Calculated properties

Ag2HgGeSeS3 (space group Cm), (001) surface / r²SCAN (remark: may be polar) / surface energy 0.9 J/m²